Compound	Space group	Theory	Result
NbZr3Se8	No. 166	r2SCAN+rVV10	abs(C_Q) for Nb 32.6 MHz; highest-frequency Nb NQR line 5.44 MHz
CaAu6In	Amm2	r2SCAN	abs(C_Q) for In 129 MHz; highest-frequency In NQR line 20.4 MHz
SrIrAs	P213	r2SCAN	abs(C_Q) for As 50.9 MHz; highest-frequency As NQR line 25.4 MHz
BiLaSrBaO6	No. 7	r2SCAN	abs(C_Q) for Sr 19.8 MHz; highest-frequency Sr NQR line 3.07 MHz; electric field gradient V_zz at La -13.3 ×10²¹ V/m²; EFG asymmetry parameter η at the La site 0.94; abs(C_Q) for La 66.1 MHz; highest-frequency La NQR line 12.8 MHz
MgSc4Se5	I4/m	r2SCAN	abs(C_Q) for Sc 0.623 MHz; highest-frequency Sc NQR line 0.121 MHz
C15H17CuN5O	No. 4	r2SCAN+rVV10	abs(C_Q) for O 7.23 MHz; highest-frequency O NQR line 1.95 MHz
Ga3NaO2F6	No. 164	r2SCAN	abs(C_Q) for Ga 53.6 MHz; highest-frequency Ga NQR line 26.8 MHz; electric field gradient V_zz at O -6.62 ×10²¹ V/m²; EFG asymmetry parameter η at the O site 0.00; abs(C_Q) for O 4.10 MHz; highest-frequency O NQR line 1.23 MHz
WZrMgO6	No. 102	r2SCAN	abs(C_Q) for Zr 22.7 MHz; highest-frequency Zr NQR line 6.73 MHz; electric field gradient V_zz at W -10.8 ×10²¹ V/m²; EFG asymmetry parameter η at the W site 0.47
Rb2YbMgSb2	P-4m2	r2SCAN+rVV10	abs(C_Q) for Mg 3.72 MHz; highest-frequency Mg NQR line 1.12 MHz; electric field gradient V_zz at Sb -17.6 ×10²¹ V/m²; EFG asymmetry parameter η at the Sb site 0.67; abs(C_Q) for Sb 231 MHz; highest-frequency Sb NQR line 64.5 MHz
AlAu6Ca	No. 123	r2SCAN	abs(C_Q) for Al 2.49 MHz; highest-frequency Al NQR line 0.746 MHz
In2Pt8Mg	No. 71	r2SCAN	abs(C_Q) for In 182 MHz; highest-frequency In NQR line 30.0 MHz
ZnTiSc2	No. 123	r2SCAN	abs(C_Q) for Ti 0.254 MHz; highest-frequency Ti NQR line 0.054 MHz; electric field gradient V_zz at Zn -2.61 ×10²¹ V/m²; EFG asymmetry parameter η at the Zn site 0.00; abs(C_Q) for Zn 7.69 MHz; highest-frequency Zn NQR line 2.31 MHz
AlZrSc4	No. 65	r2SCAN	abs(C_Q) for Al 2.34 MHz; highest-frequency Al NQR line 0.639 MHz
Cu2BiLaO2S2	No. 99	r2SCAN	abs(C_Q) for Bi 154 MHz; highest-frequency Bi NQR line 25.6 MHz; electric field gradient V_zz at Cu -2.27 ×10²¹ V/m²; EFG asymmetry parameter η at the Cu site 0.25; abs(C_Q) for Cu 12.1 MHz; highest-frequency Cu NQR line 6.09 MHz
Hg4Rb3CsBr12	No. 155	r2SCAN+rVV10	abs(C_Q) for Rb 3.44 MHz; highest-frequency Rb NQR line 1.85 MHz
BiLaRa2O6	No. 148	r2SCAN	abs(C_Q) for O 4.73 MHz; highest-frequency O NQR line 1.42 MHz